unsupported (110) nanosheet of 9 cation layers taken from cubic rock-salt ZnO (Fm-3m), no adsorbates | r2SCAN+rVV10 (remark: not checked against measurements; the k-mesh can miss a band edge) | E$_{ea}$ relative to the bulk conduction-band edge (mean of both sides) 4.03 eV
a-InGaZnO$_4$ at a low density of 5.53 g/cm³, O atom (bonded to 1 Ga and 2 Zn; 3.84 Å from the defect) at an O vacancy holding two H (charge +2; as one H on metal and a hydroxyl; the missing O was bonded to 2 In and 1 Zn; nearest metals In at 2.1 Å, In at 2.1 Å, Zn at 2.6 Å, Zn at 3.6 Å and Zn at 3.6 Å) | r2SCAN (remark: not checked against measurements; a learned potential made the glass; without the cell's charged background, about 0.2 eV higher per unit of positive charge; with the core hole its sign may differ) | initial-state oxygen 1s core-electron binding energy minus its mean value in the film without defects -0.03 eV | initial-state O 1s core-level binding energy shift relative to the same atom in the defect-free structure 0.15 eV
Si substituting for Co at the asymmetric 61.9° grain boundary (1 -5 5)/(-7 -1 1) (Σ17) in fluorite CoSi2, lowest arrangement found, 7.93 antisite atoms per nm² | r2SCAN (remark: not checked against measurements; a lower structure may exist; may depend on the cell's size) | average segregation energy per antisite atom relative to a substitutional site in bulk CoSi$_2$ (negative if bound) -0.21 eV
non-crystalline Al$_2$O$_3$ with 7.2 surface OH groups per square nanometer, reaction MoO2Br2 → MoO2Br* + Br* at a full inhibitor layer of bis(dimethylamino)dimethylsilane (bound by SiMe2(NMe2)2 + H* → SiC4H12N* + C2H7N; 1.8 per nm²), less one molecule per cell,, 1.11 nm² periodic slab, gas held at 10 Pa | transition-state theory on rev-vdW-DF2//r2SCAN+rVV10 (remark: not checked against measurements; one patch of a glass that a learned potential made; the slab has a lower form; with estimated vibrations) | decadic logarithm of the rate coefficient in s⁻¹ for reaction out of the adsorbed state at 400 °C 3.0
silicon (Si), point defect Ge$_{\mathrm{i}}$, total magnetic moment 0 μB for q = 0 and 1 μB for q = -1 | r2SCAN (remark: one charge would lose its carrier to a band; such barriers missed their lab check, and real ones can be far lower) | classical barrier to electron trapping by the defect in charge state 0, from configuration-coordinate curves 0.05 eV | Marcus barrier for electron capture in charge state 0 0.05 eV
B substituting for one Mo atom at a depth of 1.1 Å in Si-terminated tetragonal MoSi$_2$(112), off-site relaxation of B | rev-vdW-DF2 (remark: metastable, as a structure with a displaced host atom lies lower) | B z-coordinate relative to the top atoms of the clean slab (positive towards vacuum) -1.85 Å | off-site relaxation distance of boron 1.09 Å | B–Si nearest-neighbour distance 2.04 Å | B–Mo nearest-neighbour distance 2.31 Å | net charge on boron (Bader partitioning) -1.36 e | maximum atomic displacement d$_{max}$ in the host 1.19 Å
clean W(110), reaction HfCl4 → HfCl3* + Cl* at a full inhibitor layer of 1-hexyne (bound by BuCCH → C6H9* + ½ H2; 5.4 per nm²), less one molecule per cell,, supercell area of 1.48 nm² | rev-vdW-DF2//r2SCAN+rVV10 (remark: not checked against measurements; other bonds change too) | ΔE$_r$ for forming the adsorbed products from the non-interacting reactants -0.10 eV
precursor complex in the gas-phase ligand metathesis of TaI$_5$ with AlH$_3$ giving TaHI$_4$ and AlH$_2$I, singlet state | ωB97X-D3(BJ) | separation of the aluminum and iodine atoms between which the reaction forms a bond 2.77 Å | Mayer bond order (MBO) of the Al–I bond created during the reaction 0.43
the reaction Al(CH3)3* + TiI4* → Al(CH3)3I* + TiI3* on Al-terminated γ-TiAl(110) | optB88-vdW//rev-vdW-DF2 (remark: this method puts whole depositions too far uphill; an adsorbed state has a lower form, perhaps behind a barrier) | ΔE of reaction with adsorbates at infinite separation -1.12 eV
2H-tungsten diselenide [#194], point defect Ag$_{\mathrm{i}}$ | HSE06 (remark: a lower state may be missing; this method missed its lab check) | maximum stable charge state, q$_{max}$ 1 e | lower limit of the stable charge states 0.00 e
zirconium nitride (ZrN) [#225], point defect Mn$_{\mathrm{N}}$ | r2SCAN (remark: not checked against measurements) | E$_{sol}$(Mn) vs. bulk Mn and N$_2$ 7.61 eV
gas-phase reaction Al(dmap)(CH3)2 → Al(CH3N(CH3)CH2CH(CH2)O)(CH3) + CH4, dmap: 1-dimethylamino-2-propoxide | ωB97M-V//PBE0-D3(BJ) (remark: not checked against measurements) | Δ$_r$H(298 K) 114.9 kJ mol⁻¹